1. NF3 + bare rutile SnO2(110) system, molecularly adsorbed at 0.78 per nm²: r²SCAN+rVV10 (remark: at best metastable, as a reacted form is lower in r2SCAN+rVV10) shortest bond from adsorbate N to surface Sn 2.58 Å, largest change in F-N bond length on adsorption -0.023 Å